MgFePd2 (space group Pmmm) was studied in DFT-PBEsol (remark: not the ground state), where its volume equals 14.4 Å³ per atom.
Within SOGGA, CuNi (space group P-3m1) (4 + 4 superlattice) is found to have a volume of 10.7 Å³ per atom.
Y2ZnAl (space group P4/mmm) was studied in PET-OMAD-S (machine-learned potential), where its formation energy equals -0.41 eV per atom.
Within DFT (LDA), Cr2Co2SiGe (space group P-6m2) (1 + 1 superlattice) (remark: doubtful) is found to have a formation energy of -0.22 eV per atom.
NbTiMoCo (space group P4mm) was studied in DFT-r2SCAN, where its formation energy equals -0.11 eV per atom.
Within PET-OMat-S (machine-learned potential), W2CoIr (space group Pmma) (1 + 1 superlattice) is found to have a bulk modulus of 288 GPa.
Y2RuZnB (space group P4/mmm) was studied in DFT-r2SCAN, where its volume equals 20.1 Å³ per atom.
FePdNi4 (space group P-3m1) (1 + 1 superlattice) was studied in MACE-MPA-0 (machine-learned potential), where its bulk modulus equals 193 GPa.